First-principles data

trigonal CaCoRuO<sub>6</sub> (P312, No. 149) | r2SCAN+U | band gap pressure coefficient -7.2 meV/GPa | calculated dE_g/d ln V 0.73 eV | calculated volume deformation potential of the minimum direct band gap 0.60 eV | normalized volume derivative of the magnetic moment, (V/M)(dM/dV) 0.66 | inverse volume compressibility 101 GPa